DFT results

Zr3GaN (Cmcm), (130)-oriented surface
functional: r2SCAN meta-GGA
work function: 3.77 eV